DFT results

Task: estimate the r2SCAN+SOC result for Ge-site Sn (Sn_Ge) (4-fold site) in Ge3La2Rh4Zn (No. 21) (1/9 substitution) (remark: doubtful: it includes the strain energy of another functional's geometry).
Answer: substitution energy E_sub 0.24 eV

Task: estimate the PBEsol result for In-site Ir (Ir_In) in fluorite-type AuIn2 (1/16 substitution) (remark: doubtful).
Answer: electronic density of states near the Fermi level (within about 0.4 eV) 0.402 states/eV per atom

Q: What does r2SCAN+D3(BJ) give for C3NS4Y8 (No. 166)?
A: The electronic density of states near the Fermi level (within about 0.4 eV) is 0.141 states/eV per atom.

Q: What does PBEsol give for the (1 1 0) surface plane of Hf5In3 (No. 123) (d_slab = 4.3 Å)?
A: The work function is 4.15 eV.

Q: What does r2SCAN+SOC give for the neutral He interstitial (He_i) in CuIn (No. 87) (supercell size: 24 atoms)?
A: The electronic density of states near the Fermi level (within about 0.4 eV) is 0.330 states/eV per atom.

Q: What does r2SCAN give for Cr-site Ni (Ni_Cr) in C3CrMoW (No. 174) (1/6 substitution)?
A: The lattice constant a is 4.940 angstrom, the c-axis lattice parameter is 2.767 angstrom, the average distance from the impurity site to the 6 nearest atoms is 2.169 angstrom and the relative change in mean atomic volume is 0.400 %.

Task: estimate the r2SCAN result for ordered Mg0.25Zn0.75S (No. 215).
Answer: lattice constant a 5.458 angstrom

Q: What does PBEsol give for Mo-site Al (Al_Mo) in a sheet of MoTe2 (molybdenum ditelluride) (1/12 substitution)?
A: The net spin magnetization integrated over the cell is 1 μB and the largest local spin magnetic moment μ_spin is 0.106 μB.

Task: estimate the r2SCAN-L result for Bi-site Cd (Cd_Bi) in Bi2PdSn6 (No. 157) (1/6 substitution) (remark: doubtful: it includes the strain energy of another functional's geometry).
Answer: substitution energy E_sub -0.10 eV

Q: What does CAM-B3LYP give for AgCNO (No. 11)?
A: The theoretical largest E_g near the Fermi energy is 7.588 eV and the theoretical gap between the highest occupied and lowest unoccupied levels is 7.588 eV.

Q: What does r2SCAN give for a neutral Fe-on-Si antisite in ZrFe10Si2 (C2/m) (26-atom cell, from the pure elements)?
A: The E_form is 1.44 eV.

Task: estimate the PBEsol result for the (1 0 1) surface plane of Cu2GaLa2 (No. 127) (d_slab = 5.2 Å).
Answer: theoretical band gap 0.00 eV

Q: What does r2SCAN-L give for Si-site Ge (Ge_Si) in Pd5SiSn (No. 123) (1/4 substitution)?
A: The electronic density of states near the Fermi level (within about 0.4 eV) is 0.213 states/eV per atom.

Q: What does LDA give for a (110) film of CaCuBi (about 9 Å thick, with Sr for the outermost Ca)?
A: The electron affinity is 2.39 eV.

Q: What does HSE06 give for S-site As (As_S) (site 1 of 2) in Pb5S2SeTe2 (No. 5) (1/6 substitution) (remark: doubtful: it includes the strain energy of another functional's geometry)?
A: The substitution energy E_sub is 1.58 eV.

Task: estimate the PBEsol result for ScBi2Se3SCl (Cm).
Answer: volumetric mass density 6.562 g cm⁻³, mean nearest-neighbour distance 2.737 angstrom, lattice constant a 12.48 angstrom, lattice parameter b 3.917 angstrom, c-axis lattice parameter 8.792 angstrom and interaxial angle β in the conventional cell 115.4 deg